Calculated properties

Task: estimate the HSE06 result for Al on Si's site next to F on O's site in α-quartz SiO2 (P3221) (charge +1, spin 1/2, about C1 symmetry, nucleus: O with 1 Si at 1.63 Å and 1 Al at 1.70 Å, 2.62 Å from the atom with the most spin) (remark: HSE06, which gave the structure, may spread the hole too far).
Answer: atomic p spin population ρp (PAW sphere) 0.287 electrons

Q: What does HSE06 give for S on O's site in monoclinic HfO2 (P21/c) (charge +3, spin 1/2, on the O site with 3 Hf at a mean 2.08 Å, about C1 symmetry, nucleus: O with 4 Hf at 2.10 to 2.26 Å, 2.89 Å from the atom with the most spin) (remark: this charge is never the stable one)?
A: The atomic p spin population ρp (PAW sphere) is 0.010 electrons.